DFT results

PBEsol run on Al2CuCo (space group P4/mmm, tetragonal), external pressure of 5 GPa finished: volume per atom = 12 A^3/atom
PBEsol run on Ni2PdFe (space group Pmm2, orthorhombic) finished: lattice constant a = 3.604 Å, unit-cell parameter b = 3.629 Å, unit cell dimension c = 7.207 Å, calculated density = 9.853 g cm⁻³, mean nearest-neighbour distance = 2.497 Å, shortest Ni–X distance (X in the first shell) = 2.444 Å
MACE-MPA-0 (machine-learned potential) run on Si3CO8 (space group C2, monoclinic) (remark: without LO-TO splitting) finished: highest optical phonon frequency at Γ = 1160 cm-1
PBEsol run on CuLiHBr (space group P3m1, trigonal) (remark: without LO-TO splitting) finished: highest optical phonon frequency at Γ = 938 cm-1